lone cobalt adatom on a pseudomorphic Ni monolayer film on Cu(100)
functional: transition-state theory on r2SCAN+rVV10 with PBEsol's prefactor
remark: not checked against measurements; the added element's arrangement is assumed
k_hop per path along the easiest direction (T = 25 °C): 0.018 s⁻¹
k_hop per path along the easiest direction (T = 100 °C): 14 s⁻¹
k_hop per path along the easiest direction (T = 250 °C): 28000 s⁻¹
k_hop per path along the easiest direction (T = 400 °C): 1.8e+06 s⁻¹

lone copper adatom on a pseudomorphic Ta monolayer film on Mo(110)
functional: transition-state theory on RPBE with r2SCAN+rVV10's prefactor
remark: not checked against measurements; the added element's arrangement is assumed
k_hop per path along the easiest direction (T = 25 °C): 8.8e+07 s⁻¹
k_hop per path along the easiest direction (T = 100 °C): 6e+08 s⁻¹
k_hop per path along the easiest direction (T = 250 °C): 5.3e+09 s⁻¹
k_hop per path along the easiest direction (T = 400 °C): 1.8e+10 s⁻¹

lone copper adatom on a pseudomorphic Rh monolayer film on Ru(0001)
functional: transition-state theory on RPBE with r2SCAN+rVV10's prefactor
remark: not checked against measurements; the added element's arrangement is assumed; only a scale, as the barrier is under 3 kT
k_hop per path along the easiest direction (T = 100 °C): 1.3e+11 s⁻¹
k_hop per path along the easiest direction (T = 250 °C): 2.8e+11 s⁻¹
k_hop per path along the easiest direction (T = 400 °C): 4.3e+11 s⁻¹